| compound | system | functional | remark | core-level I 3d5/2 binding-energy shift (relative to I bonded to Hf in gaseous HfI4, after adding the adsorbate-free surface's work function) [eV] |
|---|---|---|---|---|
| bare NiSi(010), in the setting Pnma, whose b is the shortest axis | I atom (bonded to Si of the surface) of reacted HfI4 (split into HfI2 (on Ni and Si), I (on Ni) and I (on Si)), coverage 0.89 per nm² | RPBE ΔSCF on r2SCAN+rVV10 geometries | not checked against measurements; the thin slab distorts; the surface is metastable, as it has a lower form; other products may be lower | -2.41 |